First-principles data

With harmonic transition-state theory on rev-vdW-DF2, we obtain for the elementary step MoOI* → MoI* + O* on Si-terminated MoSi₂(101̄1) (hexagonal phase) (remark: this method missed its lab check on barriers) a decadic logarithm of the forward rate coefficient in s⁻¹ at 200 °C of 7.6, a decadic logarithm of the forward rate coefficient in s⁻¹ at 300 °C of 8.5, a decadic logarithm of the forward rate coefficient in s⁻¹ at 400 °C of 9.2 and a log10(k_rev/s⁻¹) at 300 °C, per site at unit coverages of 9.7.
Calculations on an O atom (bonded to 2 Ga and 1 Zn at 1.83 to 2.00 Å) in a-InGaZnO₄ cooled at a rate of 270 × 10¹² K/s (undefected host, quenched structure no. 1) with r2SCAN with semicore states (remark: such values missed their lab check; a learned potential made the glass; the sign means little, as η is near 1) yield a ¹⁷O C_Q of -5.66 MHz.
With r2SCAN+rVV10, we obtain for free-standing monolayer 1H-MoS₂ with three empty S columns encircling one ring and one adsorbed Pd atom (at the site where it adsorbs) (remark: this method missed its lab check) a perpendicular distance from the mid-plane of the sheet of 1.73 Å.
Calculations on one CO2 molecule in Si₃₆O₇₅H₆ model of amorphous SiO₂ with a 1:6 OH-to-Si ratio with transition-state theory on r2SCAN+rVV10 (remark: not checked against measurements; the glass is a bond-switching model; may hold only below about 10^4 Pa; uncertain by an order of magnitude or more; a real film may be far more permeable; in some cells a lower path may be missing) yield a log10 of the permeability coefficient in mol/(m·s·Pa) at infinite dilution and 25 °C, median over 5 simulation cells of -24.1.